| compound | space group | case | theory | result |
|---|---|---|---|---|
| AgAu6Sn2 | C2/m | - | r²SCAN | Im ε_inter at ħω = 3 eV 7.9; Im ε_inter at ħω = 5 eV 5.0 |
| RbKUBr6 | No. 163 | - | r2SCAN+U | magnitude of CQ(K) 0.956 MHz; frequency of the uppermost K NQR line 0.478 MHz; electric field gradient Vzz at Br 9.92 ×10²¹ V/m²; EFG asymmetry parameter η at the Br site 0.34; magnitude of CQ(Br) 74.0 MHz; frequency of the uppermost Br NQR line 37.7 MHz |
| SrGaSn3 | No. 12 | 119Sn Mössbauer resonance | r²SCAN | site-averaged isomer shift δIS (CaSnO3 or SnO2 reference) 2.41 mm/s |
| NaAgTiBr6 | No. 149 | - | r2SCAN+rVV10 | electric field gradient Vzz at Na -0.057 ×10²¹ V/m²; EFG asymmetry parameter η at the Na site 0.00; magnitude of CQ(Na) 0.144 MHz; frequency of the uppermost Na NQR line 0.072 MHz; electric field gradient Vzz at Ag 1.50 ×10²¹ V/m²; EFG asymmetry parameter η at the Ag site 0.00 |
| BaBO2(OH) | No. 14 | - | r²SCAN | magnitude of CQ(H) 0.159 MHz; frequency of the uppermost H NQR line 0.124 MHz; electric field gradient Vzz at B 2.55 ×10²¹ V/m²; EFG asymmetry parameter η at the B site 0.53; magnitude of CQ(B) 2.50 MHz; frequency of the uppermost B NQR line 1.31 MHz |
| Ag2Au4Zn9 | P-3m1 | - | r²SCAN | width of the energy range where the principal components of Re ε differ in sign 0.00 eV; average interband ε₂ between 800 and 2500 nm 37 |
| C9H9N3O2S2 | No. 2 | - | r2SCAN+rVV10 shifted to the HSE06 gap | absorption threshold for vertical transitions at α = 1 μm⁻¹ 4.38 eV; theoretical energy difference ΔE (absorption onset minus band gap) 0.08 eV; absorption threshold for vertical transitions at α = 10 μm⁻¹ 4.51 eV; α_dir(589 nm) 0.00 per μm; ideal solar cell efficiency for a 0.5 μm thick absorber with direct absorption only 0.0 % |
| Sc2Mg2PtCuZn2 | P-4m2 | - | r²SCAN | Sc 3d PDOS at EF (states/eV/Sc atom) 1.13; Pt 5d PDOS at EF (states/eV/Pt atom) 0.21; Cu 3d PDOS at EF (states/eV/Cu atom) 0.11; Zn 3d PDOS at EF (states/eV/Zn atom) 0.012 |
| ZrIrZn2 | No. 59 | - | r²SCAN | E_f -0.6 eV/atom |
| Mg2Ag8Sb | No. 12 | - | r²SCAN | single-crystal elastic constant C44 37.8 GPa; single-crystal elastic constant C55 12.9 GPa; single-crystal elastic constant C66 42.4 GPa; single-crystal elastic constant C15 -11.6 GPa; single-crystal elastic constant C25 5.4 GPa; single-crystal elastic constant C35 6.4 GPa |
| La2MgCoO6 | No. 148 | - | r2SCAN+U | bulk modulus K 167 GPa |
| KPuO3Cl | P21/m | - | r²SCAN | hole effective mass along [010] 5.8 m₀ |
| FeIr2Al3 | No. 123 | - | r²SCAN | E_f -0.8 eV/atom |
| ScIn2F6 | No. 2 | - | r²SCAN | Sc 3d PDOS at EF (states/eV/Sc atom) 0.008; In 5s PDOS at EF (states/eV/In atom) 0.11; In 5p PDOS at EF (states/eV/In atom) 0.091; F 2p PDOS at EF (states/eV/F atom) 0.012 |
| C6H16Cu2N2O12 | No. 2 | - | HSE | maximum absolute site-projected moment within Cu spheres 0.75 μB |
| FeAl2SnO6 | No. 1 | - | r2SCAN+U shifted to the HSE06 gap | refractive index in the long-wavelength limit 1.91; electronic dielectric constant 3.65; index of refraction n for 589 nm light 1.95; Δn (long-wavelength limit) 0.046; Δn(589 nm) 0.056; absorption threshold for vertical transitions at α = 1 μm⁻¹ 3.55 eV |